r²SCAN on r²SCAN+rVV10 geometries gives a surface Mo atom (bonded to H and 10 Mo; level with the adsorbate-free surface's top heavy atom; one of 2 alike) beside reacted B2H6 (split into B2H5 (on Mo) and H (on Mo)) on bare Mo(110) surface (0.89 nm⁻² coverage) (remark: other products may be lower) a net Bader charge of the molybdenum atom in the ground state of 0.12 e, a final-state partial charge on Mo from Bader analysis, including the charge of the core hole of -0.32 e and a spread of the Mo 3d5/2 initial-state shifts across like atoms (highest minus lowest) of 0.07 eV.